First-principles data

Q: What does r2SCAN+rVV10 give for the reaction [C6H6N]* + Zr(NMe2)4 → NMe2* + [C6H6N]Zr(NMe2)3 (Zr(NMe2)4 = tetrakis(dimethylamido)zirconium) at a full inhibitor layer of aniline (bound by aniline → C6H6N* + ½ H2; 4.5 per nm²) on bare (100) face of TiN (1.78 nm² periodic slab model) (remark: not checked against measurements; from a constrained structure, not a true saddle; its electronic state is in doubt)?
A: The ETS − EIS, with the adsorbed state as initial state (IS) is 4.01 eV.

Q: What does HSE06-D3(BJ)//r2SCAN+rVV10 give for the reaction aniline → NHPh* + H* (by N-H scission, opening one of the surface's Si-O bonds) on (101) face of α-cristobalite (SiO2) bearing 4.9 chlorine atoms per square nanometer (1.63 nm² periodic slab model) (remark: r2SCAN+rVV10 missed its lab check on barriers)?
A: The ETS − EIS, with the adsorbed state as initial state (IS) is 1.77 eV and the ETS − E(separated reactants) is 1.30 eV.

Q: What does r2SCAN+rVV10 give for the etch step (*Si)2(*SiH)SiH + HF(g) + HF(g) → (*Si)2(*SiH)SiF + HF(g) + H2(g) (HF replacing H, with a second HF as the proton's relay) on H-terminated Si(100)-(2×1), one H per dimer atom (in-plane supercell area: 1.18 nm2) (remark: this method missed its lab check on barriers)?
A: The forward activation barrier starting from the adsorbed reactant is 1.17 eV, the transition-state energy vs. reactants at infinite separation is 0.59 eV and the Ea,rev (from the adsorbed products) is 2.04 eV.

Q: What does ωB97M-V//r2SCAN+rVV10 give for the reaction N-H* + SiMe3(NMe2) → N-SiMe3* + HNMe2 (first ligand exchange) on β-Si3N4(0001) bearing 6.0 NH2 groups and 6.0 NH groups per nm² (1.50 nm² simulation cell) (remark: r2SCAN+rVV10 missed its lab check on barriers)?
A: The surface reaction barrier from the adsorbed reactant, E_act is 1.65 eV, the saddle-point energy relative to the separated reactants is 1.10 eV, the activation energy of the reverse reaction starting from the adsorbed products is 1.85 eV and the Ea,overall incl. desorption (largest energy increase from any state to a later one) is 1.65 eV.

Task: estimate the rev-vdW-DF2//r2SCAN+rVV10 result for the reaction Si-H* + Ru(tmm)(CO)3 → Si-Ru(CO)3(tmm·H)* (Ru(tmm)(CO)3 = tricarbonyl(trimethylenemethane)ruthenium) on Si0.5Ge0.5(100)-(2×1), with one H on each dimer atom (1.22 nm² cell) (remark: r2SCAN+rVV10 missed its lab check on barriers; from a constrained structure, not a true saddle; one random arrangement of the alloy).
Answer: ETS − EIS, with the adsorbed state as initial state (IS) 1.60 eV and ETS − E(separated reactants) 1.21 eV

Task: estimate the r2SCAN+rVV10 result for the etch step *IrCl3 + *Cl → IrCl4(g) (the Ir is an adatom, and takes Cl from the terrace) on Ir(111) + 1.0 Cl nm⁻² (terrace) (in-plane supercell area: 1.02 nm2) (remark: not checked against measurements).
Answer: barrier height 0.58 eV and Ea,rev (from the adsorbed products) 0.67 eV

Task: estimate the RPBE//r2SCAN+rVV10 result for the reaction O-H* + SiMe3(OMe) → O-SiMe3* + MeOH (first ligand exchange) on hydroxylated (0001) surface of α-Al2O3 with a bridging OH density of 15.3 nm⁻² (1.37 nm² simulation cell) (remark: r2SCAN+rVV10 missed its lab check on barriers).
Answer: surface reaction barrier from the adsorbed reactant, E_act 2.03 eV, saddle-point energy relative to the separated reactants 2.23 eV, reverse reaction barrier measured from an intermediate 0.04 eV and Ea,overall incl. desorption (largest energy increase from any state to a later one) 2.23 eV

Q: What does optB88-vdW//r2SCAN+rVV10 give for the reaction Hf(NEtMe)4 → HfC12H32N4(H)* (in which the surface's O-H bond parts, with what it took from the surface in brackets; Hf(NEtMe)4 = tetrakis(ethylmethylamido)hafnium) at a full inhibitor layer of acetylacetone (enol) (bound by Hacac + OH* → C5H7O2* + H2O; 3.3 per nm²) on a-HfO2 with an OH site density of 6.7 sites/nm² (1.19 nm² periodic slab model) (remark: not checked against measurements; crowded by its periodic images; one patch of a glass that a learned potential made)?
A: The ETS − EIS, with the adsorbed state as initial state (IS) is 1.45 eV.

Task: estimate the r2SCAN+rVV10 result for the reaction BH3(g) → BH2* + H* (dissociative adsorption) at the two atoms of one dimer (bare Ge and bare Ge) on clean Ge(001)-2x1 with its in-plane lattice constant changed by +1.5% (2.64 nm² simulation cell) (remark: this method missed its lab check on barriers).
Answer: surface reaction barrier from the adsorbed reactant, E_act 0.14 eV and saddle-point energy relative to the separated reactants -1.37 eV

Task: estimate the optB88-vdW//r2SCAN+rVV10 result for the reaction MoOCl4 → MoOCl3* + Cl* on amorphous WO3 with 4.1 OH per nm² (a model of tungsten's native oxide) (1.46 nm² cell) (remark: r2SCAN+rVV10 missed its lab check on barriers; one patch of a glass that a learned potential made).
Answer: ETS − EIS, with the adsorbed state as initial state (IS) 0.60 eV and ETS − E(separated reactants) -0.43 eV

Task: estimate the RPBE//r2SCAN+rVV10 result for the reaction H* + H* → H2(g) (recombinative desorption) at two bonded surface atoms (Si-H and C-H) on 4H-polytype SiC(11-20) covered by H (1.07 nm² simulation cell) (remark: r2SCAN+rVV10 missed its lab check on barriers).
Answer: forward activation energy 3.35 eV and activation energy of the reverse reaction starting from the adsorbed products 0.68 eV

Q: What does HSE06-D3(BJ)//r2SCAN+rVV10 give for the reaction HfCl4 → HfCl3* + Cl* on OH-terminated wurtzite ZnO(0001) with a bridging hydroxyl density of 5.6 nm⁻² (1.08 nm² periodic slab model) (remark: r2SCAN+rVV10 missed its lab check on barriers; includes a rearrangement of the surface; the polar slab has an unscreened field)?
A: The ETS − EIS, with the adsorbed state as initial state (IS) is 0.53 eV.